Compound & Symmetry & Case & Theory & Remark & Isotropic ¹⁹F hyperfine coupling a [MHz] & Axial ¹⁹F hyperfine coupling b (A∥ = a + 2b) [MHz] \\
\hline
α-quartz germania & P3$_1$21, No. 152 & complex of an O vacancy defect and a F substitutional on O, charge 0, spin 1/2, about C1 symmetry, nucleus: F with 1 Ge at 1.73 Å, part of the defect, 3.17 Å from the atom with the most spin & HSE & this charge is never the stable one; in a test radical the isotropic part was over 25% off the all-electron value & 21.2 & 4.46 \\